{"compound": "CoNiGe4", "space_group": "Fmmm", "method": "HSE06", "mean density of states in a window of roughly ±0.4 eV centred on EF [states/eV per atom]": 0.254}
{"compound": "Al2Sc", "space_group": "P6/mmm, hexagonal", "measured": "Al2Sc (C15 (Cu2Mg type), Fd-3m): band gap = 0 eV (a metal, no gap)", "method": "HSE06", "theoretical bandgap [eV]": 0.00}
{"compound": "CTiV", "space_group": "I41md, tetragonal", "system": "(110) face, 4.3 Å thick film", "method": "r²SCAN", "WF [eV]": 4.04}
{"compound": "MoSCl3", "space_group": "P-1", "system": "P substituting for S, 1 in 8", "method": "r2SCAN+D3(BJ)", "energy of substitution [eV]": 0.72}
{"compound": "ordered In0.5Ga0.5P", "space_group": "Cm, monoclinic", "system": "(010) face, 8.0 Å thick film", "method": "HSE06", "ionization energy [eV]": 5.74}
{"compound": "AlPSZn", "space_group": "R3m, rhombohedral", "system": "(11-20) face, 17.2 Å thick film", "method": "LDA", "remark": "doubtful: it includes the strain energy of another functional's geometry", "E_surf [J/m2]": 0.85}
{"compound": "WO3", "space_group": "P4/nmm", "measured": "WO3 (P21/c): electron mass = 0.9 m_e (298 K, approximate value)", "method": "PBEsol", "remark": "doubtful", "effective mass of electrons [m0]": 0.24}
{"compound": "BaNb2O6", "space_group": "Pbam", "system": "(100) surface, 12.1 Å film", "method": "PBEsol", "ionization energy [eV]": 5.92}
{"compound": "BiCa4OPt", "space_group": "I4mm, tetragonal", "system": "substitutional N impurity at the O site, on 1 of 5 sublattice sites", "method": "r2SCAN+D3(BJ)", "mean density of states in a window of roughly ±0.4 eV centred on EF [states/eV per atom]": 0.297}
{"compound": "Ag6LaSr2", "system": "(10-10)-oriented slab, approximately 14 Å in thickness, {11-20}-oriented in the parent hexagonal frame, gold in place of the outermost silver", "method": "vdW-DF3-opt1", "theoretical bandgap [eV]": 0.00}
{"compound": "Ag2AuSe4V", "space_group": "P-42m, tetragonal", "method": "HSE06", "remark": "doubtful: the cell and its end members may not have kept one structure", "ΔH_mix relative to Au3VSe4 (P-43m) and Ag3VSe4 (P-43m) [meV per atom]": -0.704}
{"compound": "FeGe2Mn2Ni", "space_group": "Amm2, orthorhombic", "method": "PBEsol+DMFT", "largest long-lived d-shell local moment in the paramagnetic state [Bohr magnetons]": 2.662, "largest instantaneous d-electron local moment [Bohr magnetons]": 3.038}